First-principles data

crystal  symmetry  functional  net magnetic moment [μB per atom]
La2RuAlO6  P4/mmm  r2SCAN  0.10